First-principles data

formula; symmetry; system; functional; remark; result
Sr2RhSbO6; P21/c, no. 14; Vac_O, site 4e at 0.25 0.72 0.46; r2SCAN with HSE06 band edges; further charges may be stable; 300 K emission peak width (FWHM) for capture of a VBM hole by the -1 charge state 0.32 eV
BaSm2PtO5; P4/mbm, no. 127; K_Ba; r2SCAN with HSE06 band edges; further charges may be stable; photoluminescence linewidth at 300 K for recombination of a conduction-band electron with the defect in charge state 0 0.57 eV
BeZnGe2As4; I-4, no. 82; O_As; r2SCAN with HSE06 band edges; -; photoluminescence linewidth at 300 K for recombination of a conduction-band electron with the defect in charge state 0 0.37 eV
titanium(IV) oxide-II; Pbcn, no. 60; F_O; r2SCAN with HSE06 band edges; further charges may be stable; 300 K emission peak width (FWHM) for capture of a VBM hole by the 0 charge state 0.59 eV
Sr3(BO3)P; P63/mmc, no. 194; Vac_O; r2SCAN with HSE06 band edges; -; photoluminescence linewidth at 300 K for recombination of a conduction-band electron with the defect in charge state +1 0.65 eV
Li2MgBr4; Cmmm, no. 65; Br_i; r2SCAN with HSE06 band edges; -; 300 K emission peak width (FWHM) for capture of a VBM hole by the -1 charge state 0.69 eV
Ca5Si2O8(CO3); P21/c; Li on Ca's site, site 4e at 0.33 0.01 0.13; r2SCAN with HSE06 band edges; further charges may be stable; photoluminescence linewidth at 300 K for recombination of a conduction-band electron with the defect in charge state 0 0.78 eV
Ba2TiSi2O8; P4bm; Ba vacancy; r2SCAN with HSE06 band edges; further charges may be stable; photoluminescence linewidth at 300 K for recombination of a conduction-band electron with the defect in charge state -1 0.81 eV
chalcostibite copper antimony disulphide; -; Cu_i; r2SCAN+rVV10 with HSE06 band edges; -; 300 K emission peak width (FWHM) for capture of a VBM hole by the -1 charge state 0.30 eV
K3Cd2SbO6; C2/m; K on Cd's site; r2SCAN with HSE06 band edges; further charges may be stable; photoluminescence linewidth at 300 K for recombination of a conduction-band electron with the defect in charge state 0 0.58 eV
SrSnTeO6; P312, no. 149; N_O; r2SCAN with HSE06 band edges; -; 300 K emission peak width (FWHM) for capture of a VBM hole by the -1 charge state 0.67 eV
YScO3 (yttrium orthoscandate); Ibca, no. 73; Mg_Y, site 8e at 0 0.25 0.04; DD-RSH-CAM; -; photoluminescence linewidth at 300 K for recombination of a conduction-band electron with the defect in charge state 0 0.79 eV
Zr(PO4)F; C2/c, no. 15; N_O, site 8f at 0.16 0.01 0.41; r2SCAN with HSE06 band edges; -; photoluminescence linewidth at 300 K for recombination of a conduction-band electron with the defect in charge state 0 0.87 eV
boron subarsenide (B6As); -; Vac_As; r2SCAN with HSE06 band edges; -; photoluminescence linewidth at 300 K for recombination of a conduction-band electron with the defect in charge state +1 0.30 eV
ZnSe2O5; Pbcn; interstitial Zn; r2SCAN with HSE06 band edges; further charges may be stable; photoluminescence linewidth at 300 K for recombination of a conduction-band electron with the defect in charge state +2 0.68 eV
SrGeTeO6; P312, no. 149; H_i; r2SCAN with HSE06 band edges; -; 300 K emission peak width (FWHM) for capture of a VBM hole by the -1 charge state 0.69 eV
BaZrO3 (barium zirconium oxide); I4/mcm, no. 140; Zr_i; r2SCAN with HSE06 band edges; further charges may be stable; 300 K emission peak width (FWHM) for capture of a VBM hole by the +3 charge state 0.72 eV
Cu3Ta7O19; P63/m, no. 176; Vac_O, site 4e at 0 0 0.16; r2SCAN with HSE06 band edges; further charges may be stable; 300 K emission peak width (FWHM) for capture of a VBM hole by the +1 charge state 0.58 eV
sinoite (disilicon dinitride oxide); -; P_N; DD-RSH-CAM; further charges may be stable; photoluminescence linewidth at 300 K for recombination of a conduction-band electron with the defect in charge state +1 0.73 eV
quartz-type BAsO4; P3121; interstitial B; r2SCAN with HSE06 band edges; -; photoluminescence linewidth at 300 K for recombination of a conduction-band electron with the defect in charge state +3 0.82 eV
ZrSiO4 (zirconium(IV) silicate); I41/amd, no. 141; N_O; HSE06; -; photoluminescence linewidth at 300 K for recombination of a conduction-band electron with the defect in charge state 0 0.77 eV
Sr2TiO(PO4)2; Cc, no. 9; La_Sr, site 4a at 0 0.38 0.5; r2SCAN with HSE06 band edges; further charges may be stable; 300 K emission peak width (FWHM) for capture of a VBM hole by the 0 charge state 0.70 eV
ScGeSbO6; P42nm, no. 102; Vac_Ge; r2SCAN with HSE06 band edges; further charges may be stable; photoluminescence linewidth at 300 K for recombination of a conduction-band electron with the defect in charge state -3 0.67 eV
Mg6ZrO8; Fm-3m, no. 225; Dy_Zr; r2SCAN with HSE06 band edges; "further charges may be stable; The perfect crystal gains by a distortion that a defect or a carrier set off in another calculation, so it is probably unstable at 0 K, and these numbers are for the undistorted form"; photoluminescence linewidth at 300 K for recombination of a conduction-band electron with the defect in charge state 0 0.63 eV